* MoSi2 (I4/mmm), free-standing 2.94 nm thick (110) film, 13 atomic layers, with 5.6 H atoms/nm² adsorbed in an ordered layer on the top face: RPBE on rescaled r²SCAN geometries (remark: this method missed its lab check on elements' work functions) average work function of the top and bottom surfaces 4.71 eV
* cubic Ir (Fm-3m, no. 225), (111) cleavage with Mo replacing Ir atoms at the fracture plane, 3.91 Mo per nm² or 1 per 4 primitive cells of the plane, neutral cell, cut between atomic planes 2.22 Å apart, with Mo on the relaxed surface after cleaving: DFT-r2SCAN Mo Bader charge 1.08 e, d_min(Mo-Ir) 2.654 Å, z(Mo) − z(topmost host atom) -0.01 Å
* aqueous cleavage of the Si-Si bond of SiH(OSiH3)(SiH3)-SiH3 (a cluster model of silicon's native oxide) by water (helped by NH3), 3 further explicit waters, etchant at 1 mol/L, an alternative to the lowest path found, associative path: PBE0-D3(BJ)/SMD//B3LYP-D4 (remark: this method missed its lab check) overall free-energy barrier ΔG‡ (25 °C, largest climb from the reactants or any earlier minimum) 60.4 kJ mol⁻¹
* polar orthorhombic (Pca21) ZrO2 with Tb on 6.25% of the cation sites and compensating vacancies on 1.56% of the O sites, stress-free, one quasi-random Zr30Tb2O63 cell, uniform polarization reversal through the tetragonal structure: DFT (LDA) (remark: not checked against measurements) polarisation switching barrier 25.9 meV per formula unit, ΔE(reversed − initial), same dopant site occupancy 13.6 meV per formula unit, P_s along c (ΔP/2) 50.0 μC cm⁻²
* amorphous InGaZnO_x (In/Ga/Zn molar ratio 3/1/1), Ga atom (with a share of the trapped electrons; neighbours O at 1.90, 1.91, 2.09 and 2.21 Å; nearest metal In at 2.65 Å; 1.59 Å from the defect) at an O vacancy (charge 0; the missing O was bonded to 1 In and 2 Ga; nearest metals In at 1.5 Å, Ga at 1.6 Å, Ga at 2.4 Å, Zn at 2.7 Å and In at 3.4 Å): LAK on r²SCAN geometries (remark: such values missed their lab check; a learned potential made the glass) ⁷¹Ga NMR quadrupolar coupling parameter C_Q 20.7 MHz, EFG asymmetry parameter η 0.12
* Si2N2O (Cmc21), C on N's site next to N on O's site, charge +2, C1 symmetry: PBEsol at r²SCAN's lattice length of the defect's C-N bond 1.336 Å
* polar o-phase (Pca21) ZrO2 (111) film with 6 layers of metal ions and vacuum on both sides, polar axis c, with 1 × (OH⁻ added on the positive face and H⁺ added on the negative face), doped with 1 La for Zr and 1 interstitial H per 46 Å² cell, dopants in the outermost cation layer at the polarization's positive face: r²SCAN on r²SCAN+rVV10 geometries (remark: not checked against measurements; sensitive to the arrangement of H) change in the vacuum level difference across the slab relative to the undoped slab (positively polarised face minus negatively polarised face) -0.62 eV
* fluorinated β-Ga2O3(010), with 2.9 terminal F and 8.7 bridging F per nm², etch step *GaF2 + HCl(g) → *GaF2-Cl + H (on 1 O) (HCl splitting its H-Cl bond), at a site with one Ga that starts bonded to F at 1.75, F at 1.99, O at 1.87, O at 1.87 and O at 2.05 Å, 1.37 nm² cell: r²SCAN+rVV10 (remark: the surface is metastable, as it has a lower form; charges from the smooth valence density) net atomic charge of the reacting O in the TS from Bader analysis -1.25 e, net atomic charge of the reacting Ga in the TS from Bader analysis 2.01 e, net atomic charge of the reacting Cl in the TS from Bader analysis -0.45 e, net atomic charge of the reacting H in the TS from Bader analysis 0.47 e
* single interstitial Li atom in a-TiN, relaxed from the largest voids, mean over sites: DFT-r2SCAN (remark: this method missed its lab check; a learned potential made the glass; other atoms move most in some hops; the glass settled further at some sites; some hops end in hardly any well; an estimate, as the glass settled further at some sites; single hops understate the barrier to diffusion) saddle-point energy of the lowest-barrier hop relative to bulk Li 0.64 eV
* amorphous Ga-Zn oxide (Ga:Zn = 2:1), O atom (neighbours Ga at 1.80 Å (which has 4 O), Ga at 1.81 Å (4 O), Zn at 1.94 Å (4 O); 2.79 Å from the defect) at an O vacancy (charge +2; the missing O was bonded to 2 Ga and 1 Zn; nearest metals Zn at 2.2 Å, Ga at 2.7 Å, Ga at 3.3 Å, Ga at 3.5 Å and Zn at 3.5 Å), 1 eV broadening, energy scale calibrated to ZnO's measured peak: r²SCAN with half a core hole (remark: such values missed their lab check; a learned potential made the glass) X-ray absorption onset E_onset at the O K edge (0.25 Mb criterion) 533.00 eV, O K-edge XAS intensity-weighted average energy (IWAE, 528–548 eV) 539.49 eV, location of the 1st of 2 maxima in the O K-edge absorption cross-section 538.1 eV, energy of the 2nd of 2 maxima in the oxygen K-edge X-ray absorption spectrum 542.3 eV
* pristine (0001) face of the α polymorph of Al2O3, ordered monolayer of the thiol C7H8S (R-SH → RS* + H*, R = benzyl, H* on a surface anion), 3.41 molecules per nm², 2 per cell: rev-vdW-DF2 (remark: this kind of calculation missed its lab check) height of the monolayer's topmost atom above that of the uncoated surface, excluding hydrogen atoms 5.8 Å
* Ru(0001), with a quarter layer of O in hcp hollows (2×2), band of the O-C stretch of CH3 bonded to O (one mode per cell) at the reacting site after the step MeOH → OMe* + H* (MeOH dissociates at a bond to H), 1.0 nm² cell: DFT-PBEsol (remark: the product may have lower forms) average length of the stretching bonds 1.427 Å
* V_O filled by one H in amorphous In-Mg-O, In:Mg = 5:1: HSE06 (relaxed in HSE06) (remark: a learned potential made the glass; not checked against measurements; only 6 of 12 sites gave a value; leaves out levels buried in the valence band; some of its traps are shallow in r2SCAN, and may ionise in a larger cell) σ(occupied KS defect level) over sites, q = -1 0.36 eV
* clean Co(0001) surface, C atom (bonded to H and 2 C, and to Co of the surface; one of 2 alike) of intact adsorbed RuCp2, coverage 1.19 per nm²: PBEsol ΔSCF on r²SCAN+rVV10 geometries (remark: not checked against measurements; partly dissociated, with a bond stretched by over 18%; at best metastable, as a reacted form is lower) vacuum-referenced C 1s binding-energy shift (work function of the adsorbate-free surface added) vs. C bonded to H, 2 C and Ru in gas-phase bis(cyclopentadienyl)ruthenium -1.14 eV
* clean wz-ZnO(10-10) surface, ordered monolayer of the carboxylic acid C7H5F9O2 (R-COOH → RCOO* + H*, R = 1H,1H,2H,2H-perfluorohexyl, H* on a surface anion): r²SCAN+rVV10 on rev-vdW-DF2 geometries (remark: this kind of calculation missed its lab check) surface density that minimises the energy per adsorbed molecule (1.99, 2.39 and 2.98 compared) 1.99 molecules/nm²
* otherwise chlorine-terminated Si(001)-2×1 surface, reaction I* + H* → HI(g) (recombinative desorption) at the two atoms of one dimer (Ge-I and Ge-H), 2.36 nm² cell: transition-state theory on r²SCAN+rVV10 (remark: this method missed its lab check on barriers; the products lie above the transition state) barrier-crossing rate constant at 400 °C expressed as log10(k/s⁻¹) 0.8, barrier-crossing rate constant at 600 °C expressed as log10(k/s⁻¹) 3.7, barrier-crossing rate constant at 800 °C expressed as log10(k/s⁻¹) 5.5, barrier-crossing rate constant at 1000 °C expressed as log10(k/s⁻¹) 6.8
* gas-phase abstraction Cu(dmap)2 + OH → Cu(CH3N(CH2)CH2CH(CH3)O)(dmap) + H2O, dmap: 1-dimethylamino-2-propoxide: PBE0-D3(BJ)//ωB97X-D3(BJ) (remark: the same calculation in ωB97M-V missed its lab check on activation energies; spin-contaminated) 298 K activation enthalpy for the singlet channel measured from the separated-reactant asymptote -33.1 kJ mol⁻¹
* cubic ZnS, P_S, net spin 1 μB at charge 0 and 0 μB at charge -1: DFT-HSE06 charge-state transition level (0/−1) referenced to the VBM 0.83 eV, charge-state transition level (0/−1) under the CBM 2.54 eV [experiment: ZnS (phase not stated): defect level above the valence band = 550 meV, or 0.55 eV (for P, acceptor)]
* α-quartz SiO2, Zr_Si-Cu_i pair, charge +2, spin 1/2, about C1 symmetry, nucleus: Cu with 4 O at 1.88 to 2.28 Å, part of the defect and with the most spin: r²SCAN on HSE06 geometries (remark: transition-metal guests' couplings missed their lab check; much of the isotropic part may be the PAW potential's error; the orbital term is left out, and may be large) copper-63 isotropic hyperfine parameter 25.3 MHz
* silicon at the symmetric [-111] tilt boundary Σ13 (431) of bcc tungsten, substituting for W, 0.98 solute atoms per nm²: PBEsol + Landauer transport (remark: the same calculation in r2SCAN missed its lab check on pure metals' clean boundaries; the functionals differ widely on the added resistance; may not be converged) impurity-induced excess boundary resistance (resistance × area) 0.050 fΩ m², resistance-area product 1.37 fΩ m², mean probability of electron backscattering at the interface 55.4 %, Landauer–Büttiker conductance per unit area 0.4049 ×10¹⁵ S/m²
* amorphous In-Zn-O with In:Zn = 2:1, In atom (bonded to 5 O; 3.71 Å from the defect) at an O vacancy holding one H (charge +1; as H on metal; the missing O was bonded to 4 In; nearest metals In at 1.9 Å, In at 2.1 Å, In at 2.4 Å, In at 2.6 Å and In at 3.3 Å): LAK on r²SCAN geometries (remark: such values missed their lab check, which had only other elements; a learned potential made the glass) ¹¹⁵In nuclear quadrupole coupling constant (C_Q) -175 MHz
* fluorinated monoclinic HfO2(-111), with 18.3 F per nm², one impact of a neutral 50 eV Ar atom, incident along the normal, aimed at a point 0.1 Å from the highest atom, which is F, on a line that passes 0.08 Å from F 1.8 Å above the top and 0.69 Å from Hf at the top, slab at 0 K, at the moment of the greatest force on the projectile: r²SCAN+rVV10 on r²SCAN geometries (remark: not checked against measurements; one trajectory, not a mean) potential energy relative to the slab at rest and the projectile at infinity 22.67 eV
* (20-25)[1-210] symmetric tilt grain boundary in hcp Ti: RPBE (remark: not checked against measurements; may depend on the cell's size) work of separation into two free surfaces 3.13 J m⁻²
* amorphous InGaZnO_x (In/Ga/Zn molar ratio 1/3/2), O atom (bonded to 1 In, 2 Ga and 1 Zn; to 2 Ga and 1 Zn without the defect; 3.31 Å from the defect) at an O vacancy (charge 0; the missing O was bonded to 2 Ga and 1 Zn; nearest metals Ga at 1.7 Å, Ga at 1.7 Å, Zn at 2.8 Å, Ga at 3.2 Å and Ga at 3.3 Å): LAK on r²SCAN geometries (remark: such values missed their lab check; a learned potential made the glass) electric quadrupole coupling constant C_Q of the O-17 nucleus -3.05 MHz